clean (111) surface of copper, Ge atom (in GeH3; bonded to 3 H, and to 3 Cu of the surface) of reacted GeH4 (split into GeH3 (on Cu) and H (on Cu)), 1.14 nm⁻² coverage; r2SCAN+rVV10 (remark: other products may be lower); shortest bond length Ge-H: 1.53 Å; longest bond length Ge-H: 1.65 Å; shortest bond length Ge-Cu (to the surface): 2.44 Å; longest bond length Ge-Cu (to the surface): 2.56 Å; height above the adsorbate-free surface's top heavy atom: 2.1 Å
(In, Li) co-doped rutile TiO2 (1 Ti-site In and 1 interstitial Li in 8 f.u.), most stable of the configurations tested, unstressed P1 structure, axes as in ideal rutile with a ≤ b; GGA-PBEsol (remark: not checked against measurements; functionals disagree on how polar it is; the cell is polar, so this may be a frozen ferroelectric's response; undoped rutile TiO2 comes out much too soft; includes local shifts around the defects); ionic polarization from formal charges: 9.2 μC/cm²
SiH2OCH(CH2N(CH3)2)(CH3) adsorbed on Ni(111); optB88-vdW//rev-vdW-DF2 (remark: the same calculation in rev-vdW-DF2 missed its lab check); formation energy (against CH4(g), NH3(g), H2O(g), SiH4(g) and H2(g)): 1.51 eV
c-In2O3, pair made of a Zn atom occupying an In lattice site and an In monovacancy, charge -1, spin 1/2, on the In site with 6 O at a mean 2.18 Å and the In site with 6 O at a mean 2.19 Å, about C1 symmetry, nucleus: O with 1 Zn at 2.13 Å and 3 In at 2.17 to 2.20 Å, 2.88 Å from the atom with the most spin; r2SCAN on HSE06 geometries; net spin on the atom (in its Voronoi cell): 0.017 electrons
a-In-Zn-O (cation ratio In:Zn = 1:3), In atom (bonded to 6 O at 2.05 to 2.57 Å), defect-free quenched configuration #3; HSE06 on r2SCAN geometries (remark: such values missed their lab check, which had only other elements; a learned potential made the glass); quadrupole coupling C_Q of ¹¹⁵In: -313 MHz
amorphous InGaZnO4 (cooled at 3 K/ps), O atom (neighbours Ga at 1.87 Å (which has 4 O), Ga at 1.91 Å (5 O), Zn at 2.15 Å (4 O), Zn at 2.24 Å (3 O); 3.17 Å from the defect) at an O vacancy (charge 0; the missing O was bonded to 1 Ga and 3 Zn; nearest metals Ga at 1.6 Å, Zn at 1.8 Å, Zn at 1.8 Å, Zn at 3.1 Å and Ga at 3.4 Å); LAK on r2SCAN geometries (remark: such values missed their lab check; a learned potential made the glass); quadrupole coupling C_Q of ¹⁷O: 2.45 MHz; field-gradient asymmetry η: 0.27
T-phase (P4mm) BaTiO3 (001) layer between two grounded Pt (001) contacts, 9 cation planes thick, ending in TiO2, fcc Pt strained to fit the film, abrupt single-domain model, polarity named as it started, at the interface that the polarization points away from; r2SCAN+rVV10 (remark: not checked against measurements; the film lost most of its polarization as it relaxed); distance from the film's outermost cations to the electrode's first plane: 2.07 Å; buckling of the electrode's first plane: 0.00 Å; Bader charge of the nearer half of the electrode: 0.03 e/nm²; mean Bader charge of the film's outermost O: -1.15 e; greatest height of the film's O beyond its outermost cations: -0.05 Å
clean (001) face of TiSi2 in the C54 structure, O atom (bonded to H and C, and to Ti of the surface) of intact adsorbed acetic acid, 0.64 nm⁻² coverage; r2SCAN+rVV10 (remark: the thin slab distorts; the surface is metastable, as it has a lower form); bond length O-H: 0.97 Å; bond length O-C: 1.48 Å; bond length O-Ti (to the surface): 2.15 Å; height above the adsorbate-free surface's top heavy atom: 1.9 Å